{"formula": "PdMn2O4", "sg": "Pbam", "xc": "PBE+U", "formation energy [eV/atom]": -1.56}
{"formula": "Ag3In4", "sg": "I4/mmm", "xc": "revTPSS", "remark": "doubtful: it includes the strain energy of another functional's geometry", "formation energy [eV/atom]": 0.00}
{"formula": "Sn2GeSiO8", "sg": "C2/m", "xc": "WC", "remark": "doubtful: it includes the strain energy of another functional's geometry", "formation energy [eV/atom]": -1.90}
{"formula": "Al2B2N3Sb", "sg": "P-6m2", "xc": "rev-vdW-DF2", "formation energy [eV/atom]": 1.92}